DFT results

The C_Ge-In_Ge associate in Ge (at the experimental lattice parameters, charge state -1) was studied in r2SCAN meta-GGA (remark: such values missed their lab check; one k-point can split like atoms by about 0.3 eV), where its initial-state Ge 2p binding-energy shift from the perfect crystal (mean over 3 atoms 2.6 Å from the defect's centre) equals 0.15 eV, its initial-state Ge 2p binding-energy shift from the perfect crystal (mean over 3 atoms 3.3 Å from the defect's centre) equals -0.62 eV, its initial-state Ge 2p binding-energy shift from the perfect crystal (mean over 5 atoms 4.0 Å from the defect's centre) equals -0.11 eV, its initial-state Ge 2p binding-energy shift from the perfect crystal (mean over 5 atoms 4.3 Å from the defect's centre) equals -0.30 eV and its initial-state Ge 2p binding-energy shift from the perfect crystal (mean over 3 atoms 4.7 Å from the defect's centre) equals -0.18 eV.